Simulation summary

| formula | system | functional | remark | bond dissociation energy at 0 K [eV] |
|---|---|---|---|---|
| gas-phase dissociation HfCl3(Me-amd) → HfCl3 + Me-amd | Me-amd: N,N'-dimethylacetamidinato | r2SCAN-D4//ωB97X-D3(BJ) | not checked against measurements | 4.94 |